Simulation summary

* (101)-oriented alpha-cristobalite SiO<sub>2</sub> with 4.9 Q3 Si-OH surface sites per nm², band of the O-H stretch of hydrogen-bonded OH bonded to Hf and Si (one mode per cell) at the reacting site before the step O-HfI3* + H → O-HfI2* + HI (earlier: HfI4 binds at O-H and loses I as HI), 1.6 nm² supercell: r²SCAN+rVV10 average length of the bonds undergoing the stretching vibration 0.980 Å, axial component of the bond's Cartesian interatomic force constant 41.9 eV/Å², H···O hydrogen-bond length 2.10 Å